Nb<sub>2</sub>O<sub>5</sub> (niobium oxide) (Cm) was studied in r²SCAN, where its formation energy equals -2.89 eV per atom. Measurements on Nb2O5 (phase not stated) find a formation enthalpy of -2.813 eV/atom (298 K).

Within GGA-PBE, Au<sub>2</sub>CuSn<sub>3</sub> intermetallic (P-31m) is found to have a formation energy of -0.13 eV per atom.

Within GGA-PBEsol, ZnSiO<sub>3</sub> (R3c) is found to have a formation energy of -2.18 eV per atom. When ZnSiO3 (phase not stated) is measured, the formation enthalpy is -1260 kJ/mol (298 K).

A two-dimensional crystal of monoclinic NiO3P (C2/m) (1 layer) was studied in DFT-LDA (remark: not the ground state; doubtful: it includes the strain energy of another functional's geometry), where its formation energy equals -1.43 eV per atom.